Within r²SCAN+U shifted to the HSE06 gap, GaMn2O6Zn [P1, no. 1] is found to have a theoretical absorption onset relative to the band gap of 0.39 eV, a threshold energy for direct absorption of 10 per micrometer of 2.26 eV, a direct optical absorption coefficient α at λ = 589 nm of 5.7 per μm and an ideal PCE at 0.5 μm absorber thickness (direct transitions only) of 20.8 %.
AlBaLaSe4 [P2_1/m, no. 11] was studied in r²SCAN+rVV10 shifted to the HSE06 gap, where its theoretical absorption onset relative to the band gap equals 1.03 eV, its threshold energy for direct absorption of 10 per micrometer equals 3.58 eV, its direct optical absorption coefficient α at λ = 589 nm equals 0.00 per μm and its ideal PCE at 0.5 μm absorber thickness (direct transitions only) equals 4.1 %.
Mg2Al2Se5 [P-3m1] was studied in r²SCAN+rVV10 shifted to the HSE06 gap, where its theoretical absorption onset relative to the band gap equals 0.89 eV, its threshold energy for direct absorption of 10 per micrometer equals 4.13 eV, its direct optical absorption coefficient α at λ = 589 nm equals 0.00 per μm and its ideal PCE at 0.5 μm absorber thickness (direct transitions only) equals 7.9 %.
Within r²SCAN+rVV10 shifted to the HSE06 gap, AuCeCsTe3 [Cmcm, no. 63] is found to have a theoretical absorption onset relative to the band gap of 0.52 eV, a threshold energy for direct absorption of 10 per micrometer of 1.75 eV, a direct optical absorption coefficient α at λ = 589 nm of 26 per μm and an ideal PCE at 0.5 μm absorber thickness (direct transitions only) of 18.8 %.